We ran MACE-MPA-0 (machine-learned potential) on FeCoNi₁₄ in Amm2, #38 (remark: without LO-TO splitting) and found that its ω_max(Γ) is 281 1/cm.
We ran PET-OMat-S (machine-learned potential) on UPtAs₂ in P4/nmm, #129 (remark: without LO-TO splitting) and found that its ω_max(Γ) is 205 1/cm.
When Nb₅Bi in Cmmm, #65 is calculated with PET-OMat-S (machine-learned potential) (remark: without LO-TO splitting), the ω_max(Γ) is 215 1/cm.
We ran rVV10 on C₅H₁₂Cl₂N₄OZn in P1̄, #2 (under an applied pressure of 1.5 GPa) (remark: without LO-TO splitting) and found that its ω_max(Γ) is 3436 1/cm.